DFT results

According to r²SCAN+rVV10, B<sub>4</sub>C(0 1 0) (space group Cm) has a surface formation energy of 4.03 J m-2.

According to r²SCAN, the (100) surface of SrPd3Bi2 (space group C2/m) has a surface formation energy of 0.66 J m-2.

According to GGA-PBEsol, the (221) surface of B2 IrAl (space group Pm-3m) has a surface formation energy of 2.49 J m-2.

At the r²SCAN level, Sc<sub>4</sub>Ba<sub>3</sub>O<sub>9</sub>(01-15) (space group R-3m) shows a surface formation energy of 1.11 J m-2.